LAK on r2SCAN geometries predicts that a Zn atom (bonded to 4 O; 3.69 Å from the defect) at an O vacancy holding two H (charge +2; as one H on metal and a hydroxyl; the missing O was bonded to 2 In, 1 Ga and 1 Zn; nearest metals Ga at 1.9 Å, Zn at 2.1 Å, In at 2.3 Å, In at 2.5 Å and Zn at 3.3 Å) in amorphous InGaZnO4 (cooled at 3 K/ps) (remark: such values missed their lab check; a learned potential made the glass) has a ⁶⁷Zn quadrupolar coupling constant C_Q of -19.9 MHz. r2SCAN predicts that a Zn atom (bonded to 4 O at 1.96 to 2.07 Å) in amorphous In-Ga-Zn oxide (In:Ga:Zn = 1:1:4) (defect-free, quenched sample 1) (remark: such values missed their lab check; a learned potential made the glass) has a ⁶⁷Zn quadrupolar coupling constant C_Q of 30.3 MHz and an asymmetry η_Q of the quadrupole coupling tensor of 0.52.